First-principles data

HSE predicts that rhombohedral CdLu$_{2}$SiO$_{6}$ (space group R-3) has a ΔH$_{f}$ of -2.80 eV/atom.
WC gives tetragonal HfTaNbAu (space group I4/mmm) (remark: doubtful: it includes the strain energy of another functional's geometry) a ΔH$_{f}$ of -0.19 eV/atom.
SCAN+rVV10 gives CdPbPAs (space group I212121) a ΔH$_{f}$ of 0.04 eV/atom.
HSE gives TiMo5 (space group Cmmm) a ΔH$_{f}$ of -0.11 eV/atom.